DFT results

AgSnGaF6 (space group No. 143), +1.5% (0001) biaxial strain | GLLB-SC | computed min. direct gap 5.611 eV
ordered Sc0.5In0.25Al0.25N (space group No. 6), +1.5% (010) biaxial strain | PET-OMAD-S (machine-learned potential) | V/N 14 Å³/atom
Zr3PtCu2Al3 (space group P-62m) | HSE12s+SOC | V/N 17 Å³/atom
MgTiIrGa (space group No. 216), +1% axial strain in the [111] direction | HSE06 hybrid DFT | V/N 15 Å³/atom
AuAgCl6 (space group R-3), -1.5% biaxial strain in the (0001) plane | DD-PBE0 (remark: doubtful: the step to a band edge, which was taken from another method's bands, may not hold here) | computed min. direct gap 1.318 eV
MnPdNi2 (space group No. 12) | SevenNet-0 (machine-learned potential) | max. Γ phonon freq. (computed cell) 238.7 cm^-1
Ba5OSe4 (space group No. 71) | DFT (PBEsol) | ΔEf -2.1 eV per atom
ordered InP0.5Sb0.5 (space group No. 122) | MN15 | computed band gap 1.5 eV